First-principles data

compound, space group, case, functional, remark, result
amorphous InGaZnO4 quenched at 270 K/ps, -, "O atom (bonded to 2 In and 1 Ga; 3.42 Å from the defect) at an O vacancy (charge +2; the missing O was bonded to 1 In, 1 Ga and 1 Zn; nearest metals In at 2.6 Å, Zn at 2.7 Å, Zn at 2.8 Å, Ga at 2.9 Å and In at 3.1 Å)", HSE06 on r²SCAN geometries, such values missed their lab check; a learned potential made the glass; includes a lasting rearrangement of the glass, ¹⁷O quadrupole coupling constant (C_Q) 5.45 MHz
amorphous Si3N4 with 4.3×10¹⁴ cm⁻² NH2 and 4.3×10¹⁴ cm⁻² NH, -, "reaction N-H* + SiMe3(OMe) → N-SiMe3* + MeOH (SiMe3(OMe) = methoxytrimethylsilane), 1.16 nm² surface unit cell", HSE06-D3(BJ)//r²SCAN+rVV10, not checked against measurements; its edge-sharing tetrahedra may be unusually reactive; one patch of a glass that a learned potential made; the slab has a lower form, "E(adsorbed products) − E(separated reactants) -0.41 eV; reaction energy including product desorption, relative to the separated reactants -0.02 eV; energy required to desorb the gaseous product 0.39 eV"
Mo(CH2CHCHCH2)3 on the (110) surface of molybdenum, -, -, detailed balance with unit sticking on optB88-vdW//rev-vdW-DF2, "the same calculation in rev-vdW-DF2 missed its lab check on binding energies; some starts fell apart, so it may be short-lived", log10 of the desorption rate constant in s⁻¹ at 200 °C -45.8; log10 of the desorption rate constant in s⁻¹ at 300 °C -34.6; log10 of the desorption rate constant in s⁻¹ at 400 °C -26.7
amorphous BN with sp² bonding, -, one H2 molecule, rev-vdW-DF2 on r²SCAN+rVV10 geometries, "not checked against measurements; the glass is a bond-switching model; for the intact gas, which may also react with the glass; in some cells the gas reacts beyond the saddle", "activation energy for permeation, from the gas phase to the top of the easiest path through the glass (median of 5 cells) 1.19 eV; median migration energy E_m of 5 model cells (deepest site to the peak of the lowest-barrier path across the glass) 1.38 eV"
gas-phase dissociative electron attachment e⁻ + Co(CO)2(NO)(OH2) → Co(CO)(NO)(OH2)⁻ (as loosely held pieces) + CO, -, -, r²SCAN-D4//ωB97X-D3(BJ), not checked against measurements, thermochemical reaction threshold ΔE(0 K) 0.58 eV
4H-SiC slab with SiO2-covered polar surfaces, -, Si atom (bonded to 3 C at 1.80 to 1.81 Å; 2.4 Å from the defect's centre; 6.1 Å into the 4H-SiC from the interface at the Si face (0001) of 4H-SiC) at a C vacancy with 3 N in place of 3 Si beside it (charge +3; 3.7 Å into the 4H-SiC from the interface at the Si face (0001) of 4H-SiC) in a stack, PBEsol ΔSCF on HSE06 geometries, atoms' shifts narrowly missed their lab check; one small model of the interface; includes a wider rearrangement of the stack; atoms move off their sites; the frozen core made Si's shifts 12% too large in test molecules, Si 2p core-level shift relative to the same atom in the defect-free structure 0.79 eV; initial-state component of the Si 2p CLS vs. the same atom in the defect-free cell 1.55 eV; final-state component of the Si 2p CLS vs. the same atom in the defect-free cell -0.76 eV
pristine NiAl (110) facet, -, "surface Al atom (bonded to 6 Ni and 2 Al, and to Cl of the adsorbate; 0.2 Å above the adsorbate-free surface's top heavy atom; one of 2 alike) beside intact adsorbed MoO2Cl2, adsorption density 1.08 nm⁻²", RPBE ΔSCF on r²SCAN+rVV10 geometries, "its lab check passed, but had no case like this", Al 2p3/2 core-level shift with respect to the substrate line 0.43 eV
monoclinic ZrO2, P21/c, "H-Al pair (H(i)–Al(Zr)), global-minimum configuration found for each charge state", DD-r²SCAN, not checked against measurements, "relaxation volume in charge state 0 -1.1 Å³; slope of the defect formation energy versus biaxial strain in the (001) plane (tensile positive) for charge state 0 171 meV/%; dE_f/dε (uniaxial stress ∥ [100], tensile ε > 0, q = 0) -2 meV/%"